DFT-PBE run on RuNi3Si4 [Pm, #6] finished: mean bond length between the Ru site and its 6 nearest neighbours = 2.422 angstrom
DFT-PBE run on HfRuTi2O8 [P2, #3] finished: mean bond length between the Ru site and its 6 nearest neighbours = 2.003 angstrom
DFT-PBEsol run on Sr2RuBiO6 [Fm-3m, #225] (remark: not the ground state; doubtful) finished: mean bond length between the Ru site and its 6 nearest neighbours = 1.936 angstrom